Calculated properties

In2Bi (space group P63/mmc), (11-20) face, 8.1 Å film
functional: PW91
surface energy: 0.29 J/m²

ScInN2 (space group P4/mmm), (110) surface, 6.8 Å film
functional: DFT-PBE
surface energy: 0.89 J/m²

Sn2PbS3 (space group P-3m1), (10-10) face, 3.6 Å film
functional: PET-MAD-S 1.6 (machine-learned potential)
surface energy: 0.39 J/m²

Na2LiF3 (space group P-3m1), (10-10) face, 8.2 Å film
functional: PBE+D4
remark: doubtful: it includes the strain energy of another functional's geometry
surface energy: 0.72 J/m²

SrCd2P2 (space group P-3m1), (0001) surface, 22.0 Å film
functional: DFT-PBE
surface energy: 0.42 J/m²

PtCu (space group C2/m), (100) surface, 10.6 Å film
functional: PET-MAD-S 1.6 (machine-learned potential)
surface energy: 1.99 J/m²

ThCr2Si2-type LaCo2P2 (space group I4/mmm), (101) face, 7.1 Å film
functional: DFT-PBE
remark: doubtful: it includes the strain energy of another functional's geometry
surface energy: 1.25 J/m²

ordered W0.6Mo0.4 (space group Fmmm), (010) face, 9.0 Å film
functional: DFT-PBEsol
remark: doubtful: it includes the strain energy of another functional's geometry
surface energy: 3.58 J/m²

Ta2NbN3 (space group P-62m), (10-10) face, 4.5 Å film
functional: DFT-PBEsol
surface energy: 3.66 J/m²

PbF2 (space group P41212), (001) face, 10.0 Å film
functional: DFT-PBEsol
surface energy: 0.34 J/m²

α-MoSi2 (space group I4/mmm), (110) surface, 4.6 Å film
functional: PET-OMat-S (machine-learned potential)
surface energy: 1.98 J/m²

TiTaNbC3 (space group P3m1), (11-20) face, 6.2 Å film
functional: DFT (LDA)
surface energy: 3.92 J/m²